Computed values

Crystal, Symmetry, Case, Method, Result
Hf1 Mo1 N6 Zr4, P3m1, "Zr-site Pb (site 1 of 4), 1 out of 16", WC, DOS near EF (about ±0.4 eV) 0.381 states/eV per atom
Fe2 Ge1 Pd1 Pt1 Si1, P4mm, -, SCAN+rVV10, DOS near EF (about ±0.4 eV) 0.636 states/eV per atom; spin polarisation in the vicinity of the Fermi level -57.49 %; largest single-site spin moment (m_max) 2.356 Bohr magnetons
Cu1 La1 O3, Imma, "Cu-site Pd, 1 out of 8", PBEsol, DOS near EF (about ±0.4 eV) 0.274 states/eV per atom
EuMg2Sb2, P-3m1, -, HSE06, DOS near EF (about ±0.4 eV) 0.003 states/eV per atom; largest single-site spin moment (m_max) 6.998 Bohr magnetons